Simulation summary

Formula	Space group	Theory	Mean Bader basin volume (Fe) [Å³]	Mean Bader basin volume (Pt) [Å³]	Mean Bader basin volume (Cu) [Å³]
Fe5Pt6Cu	Cmmm, #65	r2SCAN	9.9	17.8	10.4